{"formula": "Al2BAs3", "sg": "Imm2", "case": "(010) surface, slab thickness = 11.4 Å", "xc": "HSE12", "remark": "doubtful: it includes the strain energy of another functional's geometry", "surface energy [J/m2]": 1.08}
{"formula": "BaIn4Sb2", "sg": "C2/m", "xc": "DFT (r2SCAN)", "remark": "doubtful: it includes the strain energy of another functional's geometry", "formation energy [eV/atom]": -0.37}